Calculated properties

formula, symmetry, system, theory, result
PtZnSi, F-43m, -, r²SCAN, theoretical density 9.80 g/cm^3; formation energy with respect to competing phases 59 meV atom⁻¹; cohesive energy (E_coh) 4.40 eV/atom; Fermi-level density of states 0.37 per eV per atom
Co2GaTaS6, P6_3/mmc, -, r²SCAN+rVV10, theoretical density 5.57 g/cm^3; formation energy with respect to competing phases 72 meV atom⁻¹; cohesive energy (E_coh) 4.74 eV/atom; Fermi-level density of states 0.29 per eV per atom
ZrV2S5, P4/mmm, -, r²SCAN+rVV10, theoretical density 4.25 g/cm^3; formation energy with respect to competing phases 256 meV atom⁻¹; cohesive energy (E_coh) 5.11 eV/atom; Fermi-level density of states 0.44 per eV per atom
AuAl2TiS5, Pc, -, r²SCAN+rVV10, theoretical density 4.40 g/cm^3; formation energy with respect to competing phases 44 meV atom⁻¹
LuIrO4, C2/m, -, r²SCAN, theoretical density 9.99 g/cm^3; formation energy with respect to competing phases -4 meV atom⁻¹; cohesive energy (E_coh) 5.91 eV/atom
RbCeHgO3, C2/m, -, r²SCAN, theoretical density 6.26 g/cm^3; formation energy with respect to competing phases 117 meV atom⁻¹; cohesive energy (E_coh) 4.51 eV/atom
Fe4Co8Al3P, P4/mmm, -, r²SCAN, theoretical density 7.43 g/cm^3; formation energy with respect to competing phases 43 meV atom⁻¹; cohesive energy (E_coh) 4.76 eV/atom; Fermi-level density of states 0.17 per eV per atom
ThMn2Si2, I4/mmm, -, r²SCAN, theoretical density 7.49 g/cm^3; formation energy with respect to competing phases -104 meV atom⁻¹; cohesive energy (E_coh) 4.98 eV/atom; Fermi-level density of states 0.36 per eV per atom
MnGaBO5, P2_1/c, -, r²SCAN+U, theoretical density 5.00 g/cm^3
FeCoAl3, R3m, -, r²SCAN, theoretical density 5.17 g/cm^3; formation energy with respect to competing phases 75 meV atom⁻¹; cohesive energy (E_coh) 4.32 eV/atom; Fermi-level density of states 0.26 per eV per atom
SeF4, P2_12_12_1, spin-unpolarized, r²SCAN+U+rVV10, theoretical density 3.54 g/cm^3
Sc2ZrTaN5, C2/m, -, r²SCAN, theoretical density 6.28 g/cm^3; formation energy with respect to competing phases 39 meV atom⁻¹; cohesive energy (E_coh) 6.85 eV/atom
ZnInTe, P-3m1, -, r²SCAN+rVV10, theoretical density 5.49 g/cm^3; formation energy with respect to competing phases 324 meV atom⁻¹; cohesive energy (E_coh) 2.31 eV/atom; Fermi-level density of states 0.56 per eV per atom
VSb3S6, P21/m, -, r²SCAN+rVV10, theoretical density 4.22 g/cm^3; formation energy with respect to competing phases 44 meV atom⁻¹; cohesive energy (E_coh) 3.69 eV/atom
SnGe5Si, P-1, -, r²SCAN, theoretical density 5.05 g/cm^3; formation energy with respect to competing phases 30 meV atom⁻¹
Au2Sc2SnS4, C2/m, -, r²SCAN+rVV10, theoretical density 6.48 g/cm^3; formation energy with respect to competing phases 55 meV atom⁻¹; cohesive energy (E_coh) 4.83 eV/atom; Fermi-level density of states 0.09 per eV per atom
HfPt3In5, P3m1, -, r²SCAN, theoretical density 11.34 g/cm^3; cohesive energy (E_coh) 4.62 eV/atom; Fermi-level density of states 0.408 per eV per atom
Zr4Mo3Tc5, P-6m2, -, r²SCAN, theoretical density 9.04 g/cm^3; cohesive energy (E_coh) 6.17 eV/atom; Fermi-level density of states 1.138 per eV per atom
CuSeS3, P2_1, -, r²SCAN+rVV10, theoretical density 3.95 g/cm^3; formation energy with respect to competing phases 43 meV atom⁻¹; cohesive energy (E_coh) 3.30 eV/atom; Fermi-level density of states 0.30 per eV per atom
Sc4MnRuIn2, P4/mmm, -, r²SCAN, theoretical density 5.82 g/cm^3; formation energy with respect to competing phases 115 meV atom⁻¹; cohesive energy (E_coh) 4.20 eV/atom; Fermi-level density of states 0.58 per eV per atom
VSi3C3H2S2, P3m1, -, r²SCAN, theoretical density 2.83 g/cm^3; cohesive energy (E_coh) 5.17 eV/atom; Fermi-level density of states 0.104 per eV per atom
Ni2MoS5, C2/m, -, r²SCAN+rVV10, theoretical density 4.78 g/cm^3; formation energy with respect to competing phases 152 meV atom⁻¹; cohesive energy (E_coh) 4.43 eV/atom; Fermi-level density of states 0.35 per eV per atom
ZnInGeN3, P2_1, -, r²SCAN, theoretical density 6.45 g/cm^3; formation energy with respect to competing phases 22 meV atom⁻¹; cohesive energy (E_coh) 3.92 eV/atom
HfNbFe3Cu, R3m, -, r²SCAN, theoretical density 10.00 g/cm^3; formation energy with respect to competing phases 81 meV atom⁻¹; cohesive energy (E_coh) 5.17 eV/atom; Fermi-level density of states 0.69 per eV per atom
ZrMoMn, Imma, spin-unpolarized, r²SCAN, theoretical density 8.29 g/cm^3; cohesive energy (E_coh) 4.81 eV/atom; Fermi-level density of states 0.855 per eV per atom
GaGeBi2, P-3m1, -, r²SCAN+rVV10, theoretical density 7.69 g/cm^3; cohesive energy (E_coh) 2.99 eV/atom; Fermi-level density of states 0.119 per eV per atom
CaTi2VN4, P2/c, -, r²SCAN, theoretical density 4.88 g/cm^3; formation energy with respect to competing phases 55 meV atom⁻¹; cohesive energy (E_coh) 6.03 eV/atom; Fermi-level density of states 0.17 per eV per atom
MgTi2Se4, Fd-3m, -, r²SCAN, theoretical density 4.47 g/cm^3; formation energy with respect to competing phases 53 meV atom⁻¹; cohesive energy (E_coh) 4.37 eV/atom; Fermi-level density of states 0.50 per eV per atom
Cu2SnTaTe5, P1, -, r²SCAN+rVV10, theoretical density 7.07 g/cm^3; formation energy with respect to competing phases 106 meV atom⁻¹; cohesive energy (E_coh) 3.81 eV/atom; Fermi-level density of states 0.40 per eV per atom
Bi3S5, C2/m, -, r²SCAN+rVV10, theoretical density 6.47 g/cm^3; formation energy with respect to competing phases 55 meV atom⁻¹; cohesive energy (E_coh) 3.25 eV/atom
FePd2Al3, P4/mmm, -, r²SCAN, theoretical density 7.18 g/cm^3; cohesive energy (E_coh) 4.61 eV/atom; Fermi-level density of states 0.308 per eV per atom
BaCrMoTe4, P-1, -, r²SCAN, theoretical density 6.03 g/cm^3; formation energy with respect to competing phases 89 meV atom⁻¹; cohesive energy (E_coh) 3.68 eV/atom; Fermi-level density of states 0.22 per eV per atom